Ni2Al5Te2 (P-3m1) was studied in DFT-r2SCAN, where its width of the hyperbolic range of photon energy equals 0.00 eV, its chroma C* equals 6, its lightness L* equals 66, its redness a* equals 4, its yellowness b* equals -4 and its least plasma energy over polarisations equals 2.35 eV.
Within DFT-r2SCAN, GeLi6S2Sb (No. 139) is found to have a width of the hyperbolic range of photon energy of 1.23 eV, a chroma C* of 23, a lightness L* of 78, a redness a* of -7, a yellowness b* of 22 and a least plasma energy over polarisations of 0.51 eV.
NiAlSi (nickel aluminum silicide) (No. 46) was studied in DFT-r2SCAN, where its width of the hyperbolic range of photon energy equals 0.00 eV, its chroma C* equals 3, its lightness L* equals 77, its redness a* equals -2, its yellowness b* equals -2 and its least plasma energy over polarisations equals 5.53 eV.
Within DFT-r2SCAN, As2Se (C2/m) is found to have a width of the hyperbolic range of photon energy of 0.00 eV, a chroma C* of 2, a lightness L* of 81, a redness a* of -1, a yellowness b* of -2 and a share of sunlight that a flat surface absorbs of 44 %.
Within DFT-r2SCAN, Ag8BrCl (P4/nmm) is found to have a width of the hyperbolic range of photon energy of 0.77 eV, a chroma C* of 28, a lightness L* of 84, a redness a* of 1, a yellowness b* of 28 and a least plasma energy over polarisations of 0.06 eV.
Within r2SCAN+rVV10, Ta3Si2 (tantalum silicide) (No. 127) is found to have a width of the hyperbolic range of photon energy of 0.00 eV, a chroma C* of 6, a lightness L* of 78, a redness a* of -1, a yellowness b* of 6 and a least plasma energy over polarisations of 3.02 eV.
Bi6Sb2SeSn (No. 160) was studied in r2SCAN+rVV10, where its width of the hyperbolic range of photon energy equals 0.00 eV, its chroma C* equals 3, its lightness L* equals 88, its redness a* equals 0.00, its yellowness b* equals -3 and its share of sunlight that a flat surface absorbs equals 32 %.
Within DFT-r2SCAN, Cs2Au3 intermetallic (No. 71) is found to have a width of the hyperbolic range of photon energy of 0.44 eV, a chroma C* of 5, a lightness L* of 64, a redness a* of 5, a yellowness b* of -2 and a least plasma energy over polarisations of 1.33 eV.
Within DFT-r2SCAN, Hf16N15 (hafnium nitride) (No. 229) is found to have a width of the hyperbolic range of photon energy of 0.00 eV, a chroma C* of 6, a lightness L* of 89, a redness a* of -1, a yellowness b* of 6 and a least plasma energy over polarisations of 4.84 eV.
PbBi8Se (Imm2) was studied in r2SCAN+rVV10, where its width of the hyperbolic range of photon energy equals 0.00 eV, its chroma C* equals 1, its lightness L* equals 91, its redness a* equals 0.00, its yellowness b* equals 1 and its share of sunlight that a flat surface absorbs equals 25 %.
Within r2SCAN+rVV10, Y15Bi4Mg5AsSe15 (P4/mmm) is found to have a width of the hyperbolic range of photon energy of 0.00 eV, a chroma C* of 21, a lightness L* of 41, a redness a* of 9, a yellowness b* of -18 and a least plasma energy over polarisations of 2.66 eV.
Within DFT-r2SCAN, BaHf2N3 (barium hafnium nitride) (No. 164) is found to have a width of the hyperbolic range of photon energy of 0.00 eV, a chroma C* of 24, a lightness L* of 38, a redness a* of 12, a yellowness b* of -21 and a least plasma energy over polarisations of 2.24 eV.
Within r2SCAN+rVV10, Hg5Se4S (R3m) is found to have a width of the hyperbolic range of photon energy of 0.00 eV, a chroma C* of 4, a lightness L* of 64, a redness a* of -4, a yellowness b* of 1 and a share of sunlight that a flat surface absorbs of 70 %.
Within r2SCAN+rVV10, KAgAu (Pmma) is found to have a width of the hyperbolic range of photon energy of 1.55 eV, a chroma C* of 17, a lightness L* of 82, a redness a* of -2, a yellowness b* of 17 and a least plasma energy over polarisations of 3.37 eV.
Pu2C3-type C3Th2 was studied in DFT-r2SCAN, where its width of the hyperbolic range of photon energy equals 0.00 eV, its chroma C* equals 7, its lightness L* equals 74, its redness a* equals -2, its yellowness b* equals -7 and its least plasma energy over polarisations equals 2.23 eV.
Within DFT-r2SCAN, ordered Mg0.625Hg0.375 (No. 193) is found to have a width of the hyperbolic range of photon energy of 0.00 eV, a chroma C* of 1, a lightness L* of 91, a redness a* of 0.00, a yellowness b* of -1 and a least plasma energy over polarisations of 5.15 eV.
Na4Cu2GeSbS2 (I4/mmm) was studied in DFT-r2SCAN, where its width of the hyperbolic range of photon energy equals 0.98 eV, its chroma C* equals 22, its lightness L* equals 73, its redness a* equals 0.00, its yellowness b* equals 22 and its least plasma energy over polarisations equals 0.87 eV.
La8Pt3Te5 (lanthanum platinum telluride) (No. 166) was studied in DFT-r2SCAN, where its width of the hyperbolic range of photon energy equals 0.00 eV, its chroma C* equals 16, its lightness L* equals 56, its redness a* equals 1, its yellowness b* equals -16 and its least plasma energy over polarisations equals 1.57 eV.
Within DFT-r2SCAN, Hf2Zr3N4 (hafnium zirconium nitride) (No. 164) is found to have a width of the hyperbolic range of photon energy of 0.00 eV, a chroma C* of 12, a lightness L* of 78, a redness a* of 2, a yellowness b* of 11 and a least plasma energy over polarisations of 3.71 eV.
WAlC2 (P63/mmc) was studied in DFT-r2SCAN, where its width of the hyperbolic range of photon energy equals 0.00 eV, its chroma C* equals 7, its lightness L* equals 57, its redness a* equals 4, its yellowness b* equals -6 and its least plasma energy over polarisations equals 4.23 eV.
CaAl3 intermetallic (No. 194) was studied in DFT-r2SCAN, where its width of the hyperbolic range of photon energy equals 0.00 eV, its chroma C* equals 1, its lightness L* equals 85, its redness a* equals -1, its yellowness b* equals 0.0 and its least plasma energy over polarisations equals 4.08 eV.
AsGeTl (No. 164) was studied in r2SCAN+rVV10, where its width of the hyperbolic range of photon energy equals 0.00 eV, its chroma C* equals 4, its lightness L* equals 72, its redness a* equals -3, its yellowness b* equals 3 and its least plasma energy over polarisations equals 3.45 eV.
SbSn2Te (No. 166) was studied in DFT-r2SCAN, where its width of the hyperbolic range of photon energy equals 0.00 eV, its chroma C* equals 4, its lightness L* equals 88, its redness a* equals -1, its yellowness b* equals -4 and its least plasma energy over polarisations equals 6.23 eV.
ZnAl intermetallic (No. 194) was studied in DFT-r2SCAN, where its width of the hyperbolic range of photon energy equals 0.00 eV, its chroma C* equals 1, its lightness L* equals 96, its redness a* equals 0.00, its yellowness b* equals 1 and its least plasma energy over polarisations equals 7.87 eV.
Ca2SmRh intermetallic (No. 156) was studied in DFT-r2SCAN, where its width of the hyperbolic range of photon energy equals 0.00 eV, its chroma C* equals 3, its lightness L* equals 75, its redness a* equals 0.00, its yellowness b* equals 3 and its least plasma energy over polarisations equals 1.58 eV.
Ca3Y2As3 (P63/mcm) was studied in DFT-r2SCAN, where its width of the hyperbolic range of photon energy equals 0.00 eV, its chroma C* equals 7, its lightness L* equals 67, its redness a* equals -7, its yellowness b* equals -2 and its least plasma energy over polarisations equals 1.49 eV.
AgZnAl4 intermetallic (No. 194) was studied in DFT-r2SCAN, where its width of the hyperbolic range of photon energy equals 0.00 eV, its chroma C* equals 1, its lightness L* equals 93, its redness a* equals 1, its yellowness b* equals -1 and its least plasma energy over polarisations equals 7.99 eV.
Within DFT-r2SCAN, Pt2CuAl6 intermetallic (No. 164) is found to have a width of the hyperbolic range of photon energy of 0.00 eV, a chroma C* of 31, a lightness L* of 86, a redness a* of 0.00, a yellowness b* of 31 and a least plasma energy over polarisations of 6.12 eV.
Within DFT-r2SCAN, PtAuGa4 intermetallic (No. 123) is found to have a width of the hyperbolic range of photon energy of 0.00 eV, a chroma C* of 13, a lightness L* of 81, a redness a* of 10, a yellowness b* of 9 and a least plasma energy over polarisations of 7.44 eV.
Li2TlAl intermetallic (No. 216) was studied in DFT-r2SCAN, where its width of the hyperbolic range of photon energy equals 0.00 eV, its chroma C* equals 5, its lightness L* equals 82, its redness a* equals 0.00, its yellowness b* equals -5 and its least plasma energy over polarisations equals 2.97 eV.
Within DFT-r2SCAN, Ho3Sc2Al4 intermetallic (No. 193) is found to have a width of the hyperbolic range of photon energy of 0.00 eV, a chroma C* of 9, a lightness L* of 77, a redness a* of 3, a yellowness b* of 8 and a least plasma energy over polarisations of 1.67 eV.
Within DFT-r2SCAN, Ca5Mg12Al12 intermetallic (No. 217) is found to have a width of the hyperbolic range of photon energy of 0.00 eV, a chroma C* of 1, a lightness L* of 89, a redness a* of 1, a yellowness b* of -1 and a least plasma energy over polarisations of 3.27 eV.